| Formula | Symmetry | Case | Theory | Result |
|---|---|---|---|---|
| orthorhombic YGaGeO5 | Pbam | - | r2SCAN | D_calc 5.86 g/cm³; decomposition energy (negative if stable) 10 meV atom⁻¹; E_coh per atom 5.73 eV/atom |
| hexagonal Ba3ScTe2S3 | P6_3/mcm | - | r²SCAN+rVV10 | ΔHf -2.14 eV/atom |
| hexagonal KAuGe (potassium gold germanide) | P6_3/mmc | (11-20) surface | PBE | work function 2.93 eV |
| inverse spinel magnesium orthostannate | Imma | - | r2SCAN | mean atomic volume 11.5 Å³ per atom |